Simulation summary

Task: estimate the PET-OMAD-S (machine-learned potential) result for orthorhombic TiV₂C₂ [Immm].
Answer: G_VRH 143.0 GPa, Young's modulus (Voigt–Reuss–Hill average) 348.2 GPa, Hill-averaged Poisson ratio 0.217, longitudinal wave velocity of the polycrystalline aggregate 8.606 km s⁻¹, polycrystalline shear wave velocity 5.172 km s⁻¹ and Θ_D (elastic) 770.6 K